gas-phase reaction Zr(NMe2)(OH)3 → Zr(NMe2)(OH)2 + OH
functional: a collision-limit estimate on ωB97M-V//PBE0-D3(BJ)
remark: not checked against measurements
log₁₀ of the upper-bound high-pressure-limit rate coefficient in s⁻¹ at 200 °C: -40.3
log₁₀ of the upper-bound high-pressure-limit rate coefficient in s⁻¹ at 300 °C: -30.4
log₁₀ of the upper-bound high-pressure-limit rate coefficient in s⁻¹ at 400 °C: -23.4

amorphous form of HfF4, reaction Hf* + F* + SiI4(g) → HfI* + SiFI3(g) at a top Hf atom (originally bonded to 6 F), 1.39 nm² slab cell
functional: r2SCAN+rVV10
remark: not checked against measurements; one site of one small amorphous model
ΔE_uptake of the ligand: -0.27 eV

Si(100)-(2×1) surface with every surface dimer terminated by one F per atom, etch step (*Si)2GeF2 + F(g) → Ge-F-Si, with the radical bridging the two atoms whose bond has parted (F• breaking the Ge-Si back bond, from the Ge side; once the site has reacted with 1 F2; Ge in place of the reacting Si atom), 1.18 nm² slab cell
functional: r2SCAN+rVV10
remark: its electronic state is in doubt; other bonds change too
zero-point contribution to the reaction energy, referenced to the separated reactants and taken to the product: 0.05 eV

reaction Ti(cyclo[CCHCHCHCHCH])* → Ti* + cyclo[CCHCHCHCHCH]* on Si-terminated C54-TiSi2(111)
functional: RPBE//rev-vdW-DF2
remark: this method puts whole depositions too far uphill
ΔE of reaction with adsorbates at infinite separation: 0.85 eV

layered hexagonal phase of AlN with zirconium on 18.8% of the cation sites and a compensating cation-vacancy concentration of 6.25% of those sites, constrained to stay flat, cell and ions relaxed to zero stress, single Al36Zr9N48 SQS cell
functional: DFT-r2SCAN
remark: not checked against measurements
cell length a: 3.387 Å
unit-cell edge c: 4.308 Å

Cu substituting for Co at the Σ11 (113)[1-10] symmetric tilt grain boundary in fluorite CoSi2, one solute atom per 0.94 nm²
functional: RPBE
remark: not checked against measurements
solute binding energy at the most stable site relative to a substitutional site in bulk CoSi2, negative if bound: -0.08 eV

Sn-doped anatase TiO2 (4 Sn replacing Ti per 8 f.u.), single quasirandom P2221 supercell at zero stress, a ≤ b along the ideal anatase axes, single-domain state at 0 K with strain held fixed
functional: DFT (LDA)
remark: the same calculation in r2SCAN+rVV10 missed its lab check
smallest principal static dielectric constant εs,min: 13.9
second-largest eigenvalue of the total (electronic + ionic) dielectric tensor: 39.8
highest principal value of the static permittivity tensor: 51.4

gaseous Nb(NEt2), name: (diethylamido)niobium
functional: r2SCAN-D4//ωB97X-D3(BJ)
remark: not checked against measurements
vertical ionization potential: 6.12 eV
adiabatic ionisation energy to the rearranged cation: 5.75 eV
E(neutral) − E(anion) with both at the neutral equilibrium geometry: 0.27 eV
AEA: 0.34 eV
vertical photodetachment energy of the anion: 0.35 eV

amorphous SiBCN with 8% H (modelled as Si28B24N54C8H10), reaction B-N + H2 → B-H + H-N of one molecule with one B-N bond, at one 1.4 Å bond picked as typical, with the attacked B bonded to 2 N and 1 C, and the leaving N to 1 H, 1 B and 1 Si at angles of 120° and 123° to the bond
functional: r2SCAN+rVV10
remark: the glass is a bond-switching model; this glass's gap and easiest reactions may be those of defects; the attacked bond doesn't fully break
calculated transition-state band gap at Γ: 2.65 eV
calculated band gap Eg of the simulation cell (Γ point, product): 2.64 eV

a (111) superlattice of perovskite SrTiO3 and CaTiO3, 1 and 1 cation planes in turn, stress-free, space group Pmn21
functional: r2SCAN+rVV10
remark: not checked against measurements
average length of the bonds to strontium: 2.663 Å
minimum bond length around Sr: 2.464 Å
effective coordination number (ECN) of strontium: 10.3
max. Sr displacement from ideal site: 0.07 Å
average length of the bonds to calcium: 2.536 Å
minimum bond length around Ca: 2.420 Å

clean (110) surface of tungsten, reaction Mo(NtBu)2(NMe2)2 → Mo(NtBu)2(NMe2)* + NMe2* (Mo(NtBu)2(NMe2)2 = bis(tert-butylimido)bis(dimethylamido)molybdenum) at a full inhibitor layer of acetic acid (bound by AcOH → C2H3O2* + ½ H2; 7.4 per nm²), A = 1.48 nm², P = 10 Pa
functional: transition-state theory on rev-vdW-DF2//r2SCAN+rVV10
remark: not checked against measurements; from a constrained structure, not a true saddle; the inhibitors move aside, over an unknown barrier; with estimated vibrations
Arrhenius activation energy for reaction from the adsorbed state (250 °C): 7.44 eV
decadic logarithm of the rate coefficient in s⁻¹ for reaction out of the adsorbed state at 250 °C: -62.4
log10 of the reactive sticking coefficient at 250 °C: -77.7

amorphous In-Ga-Zn oxide (In:Ga:Zn = 2:1:1), O atom (bonded to 2 In and 1 Ga; 3.89 Å from the defect) at interstitial H (charge -1; as a hydroxyl; nearest metals In at 2.5 Å, In at 2.7 Å, Zn at 2.8 Å, Zn at 2.8 Å and In at 2.9 Å)
functional: LAK on r2SCAN geometries
remark: such values missed their lab check; a learned potential made the glass; the structure isn't a minimum in HSE06; metals trap two of the electrons, and in HSE06 such forms are almost never as stable as charge +1; includes a lasting rearrangement of the glass
C_Q(¹⁷O): 4.99 MHz

Se–Ba pair (neutral atoms, isolated), spin treatment: unrestricted, state: lowest found
functional: scalar-relativistic r2SCAN
total spin squared ⟨S²⟩ at an interatomic distance of 1.3 Å: 2.00
total spin squared ⟨S²⟩ at an interatomic distance of 1.4 Å: 2.00
total spin squared ⟨S²⟩ at an interatomic distance of 1.5 Å: 0.00
total spin squared ⟨S²⟩ at an interatomic distance of 1.6 Å: 0.36
total spin squared ⟨S²⟩ at an interatomic distance of 1.8 Å: 0.00
total spin squared ⟨S²⟩ at an interatomic distance of 2 Å: 0.00

gaseous Ru(CO)2(py), name: dicarbonyl(pyridine)ruthenium
functional: ωB97M-V//ωB97X-D3(BJ)
remark: not checked against measurements
AEA: 0.96 eV

the reaction Mo((CH3)3CN)2(N(CH3)2)2* → Mo((CH3)3CN)2(CH3NCH2)(N(CH3)2)* + H* on Mo(110) precovered with 11.4 Si per nm², 1.75 nm² cell
functional: r2SCAN+rVV10//rev-vdW-DF2
remark: the same calculation in rev-vdW-DF2 missed its lab check on clean surfaces' barriers; the surface itself rearranges; the barrier may be too high, as the path starts above the reactants' lowest state
activation energy from the adsorbed reactant: 1.26 eV

amorphous-phase InGaZnO4, O atom (neighbours Zn at 1.84 Å (which has 4 O), Ga at 1.91 Å (5 O), In at 2.15 Å (6 O)), defect-free, melt-quenched sample 1, broadened by 1 eV, energy scale aligned to the experimental peak of ZnO
functional: LAK with a full core hole on r2SCAN geometries
remark: such values missed their lab check; a learned potential made the glass
oxygen K-edge XAS onset (0.25 Mb cross-section threshold): 531.70 eV
center of gravity of the O K-edge absorption from 528 to 548 eV: 538.57 eV
O K-edge XANES peak energy (peak 1 of 4): 534.2 eV
O K-edge XAS peak position (peak 2 of 4): 535.6 eV
oxygen K-edge NEXAFS peak position (3rd peak out of 4): 537.3 eV
4th peak energy in O K-XANES (of 4 peaks): 539.3 eV